Calculated properties

Calculations on a (10-10)-oriented surface of SrLa2Cu6 (P6/mmm) (12.8-Å-thick slab) with PBEsol yield a calculated band gap of 0.00 eV.

With HSE06, we obtain for Cd2HgTe3 (Cmc2_1) a calculated band gap of 1.00 eV.

Calculations on a (100)-oriented surface of VO (P4/nmm) (9.8-Å-thick slab) with HSE06 yield a calculated band gap of 0.00 eV.

With HSE06, we obtain for a (10-10)-oriented surface of ScHf2N3 (P-3m1) (5.5-Å-thick slab) a calculated band gap of 0.00 eV.

Calculations on a (001) surface slab of Ba3Au2Ge4 (thickness: approx. 9 Å, indexing: ordered cell, substitution: Sr for outermost Ba) with HSE03 yield a calculated band gap of 0.00 eV.

With PBEsol, we obtain for Nb10AgAu (C2/m) a calculated band gap of 0.00 eV.

Calculations on a (110)-oriented surface of MgTi4Rh5 (P4/mmm) (6.6-Å-thick slab) with HSE06 yield a calculated band gap of 0.00 eV.

Calculations on Zn2Al3 (P-3m1) with LDA yield a calculated band gap of 0.00 eV.

Calculations on FeCoNi6B4 (Amm2) with PBEsol yield a calculated band gap of 0.00 eV.

With HSEsol, we obtain for the (100) surface of Hf2Ti4In3 (C2/m) (6.9 Å film) a calculated band gap of 0.00 eV.

With HISS, we obtain for a (001)-oriented surface of CsBH4 (F-43m) (10.8-Å-thick slab) a calculated band gap of 7.23 eV.

Calculations on a (100)-oriented surface of CaPdAgSi2 (I-4m2) (10.5-Å-thick slab) with r²SCAN yield a calculated band gap of 0.00 eV.

Calculations on a (110) surface slab of Hf3Nb2C3N2 (around 9 Å in thickness, indices relative to the ordered structure's axes) with BEEF-vdW yield a calculated band gap of 0.00 eV.

Calculations on a (100)-oriented surface of CsCu2Cl2I (P2_1/m) (21.2-Å-thick slab) with HSE06 yield a calculated band gap of 3.48 eV.

With r²SCAN, we obtain for La8As2PNS3 (C2/m) a calculated band gap of 0.00 eV.

Calculations on the (101) surface of La4AgAl (P4/mmm) (10.9 Å film) with LDA yield a calculated band gap of 0.00 eV.

Calculations on a (010)-oriented surface of PbGe2F6 (C2/m) (10.4-Å-thick slab) with HSE06 yield a calculated band gap of 4.76 eV.

Calculations on Cs4Sn2BrCl3I4 (C2/m) with B1WC yield a calculated band gap of 2.17 eV.

Calculations on NaZr2AsTe2 (R-3m) with HSE06 yield a calculated band gap of 0.00 eV.

Calculations on AgIn4 (I4/m) with N12 yield a calculated band gap of 0.00 eV.

With PBEsol, we obtain for A15 Cr3Pt a calculated band gap of 0.00 eV.

Calculations on a (110) surface slab of ZrPtZnIn (~9 Å thick, outermost In replaced by Cd) with r²SCAN yield a calculated band gap of 0.00 eV.

With HSE06, we obtain for a (100)-oriented surface of Fe2Co2Al7 (C2/m) (8.9-Å-thick slab) a calculated band gap of 0.00 eV.

With HSE06, we obtain for the (010) surface of CuMoO4-III (P-1) (9.7 Å film) (remark: not the ground state) a calculated band gap of 2.97 eV.

Calculations on BaAg2SnTeS2Se (P1) with r²SCAN yield a calculated band gap of 0.77 eV.

With PBEsol+DMFT, we obtain for Ni4CuSe8 (F-43m) a calculated band gap of 0.00 eV.

Calculations on TlCrOsO6 (P312) with HISS yield a calculated band gap of 0.00 eV.

Calculations on a (110) film of GdPtSi (about 7 Å thick, with Ni for the outermost Pt) with HSEsol yield a calculated band gap of 0.00 eV.

Calculations on Hf3S4Se2 (P31m) with r2SCAN+D3(BJ)+SOC yield a calculated band gap of 1.08 eV.

With HSE12, we obtain for a (110)-oriented surface of Cu2HgGeSe2Te2 (Fmm2) (11.9-Å-thick slab) a calculated band gap of 0.52 eV.

Calculations on Ni6In2Sn3Sb (Pmm2) with PBEsol+DMFT yield a calculated band gap of 0.00 eV.

With HSE06, we obtain for a (11-20)-oriented surface of SrSn2As2 (R-3m) (4.2-Å-thick slab) a calculated band gap of 0.39 eV.